DFT results

cubic Mg$_3$PBr$_3$ (Pm-3m, no. 221)
functional: PBEsol
average electron effective mass: 0.29 m0

monoclinic CsKPdO$_2$ (C2/m, no. 12)
functional: PBEsol
static ε$_r$: 11.8

tetragonal Pb$_2$BiNbO$_6$ (P4/mmm, no. 123)
functional: r²SCAN+rVV10
electronic density of states near the Fermi level (within about 0.2 eV): 0.188 states/eV per atom

WPd2 (Immm)
functional: optPBE-vdW
electronic density of states near the Fermi level (within about 0.2 eV): 0.611 states/eV per atom
mean magnitude of the group velocity on the Fermi surface: 4.772 10⁵ m/s
intraband plasma frequency ω$_p$ (isotropic average): 5.274 eV
direction-averaged ρλ: 9.947 10⁻¹⁶ Ω m²

trigonal ordered Mg$_{0.75}$Zn$_{0.25}$S$_{0.75}$Se$_{0.25}$ (P3m1, no. 156)
functional: PBEsol
formation energy per atom: -1.20 eV/atom

TiMoPtAl (Pmmm)
functional: SevenNet-0 (machine-learned potential)
average volume per atom: 15.1 Å3/atom

monoclinic Sn$_2$Si$_3$Se$_6$ (C2, no. 5)
functional: PET-MAD-S 1.6 (machine-learned potential)
remark: without LO-TO splitting
top zone-centre optical mode: 298 cm⁻¹

rhombohedral LaAg$_2$Zn (R-3m, no. 166)
functional: MACE-MPA-0 (machine-learned potential)
lowest ω$_{opt}$(Γ) (< 0 if imaginary): 30.20 cm⁻¹